DFT results

When Ca3Si2Te6 (P-31c) is calculated with r2SCAN, the volume is 34.4 Å³/atom.
When Si31C33 (P-43m) is calculated with r2SCAN, the bulk modulus is 230 GPa.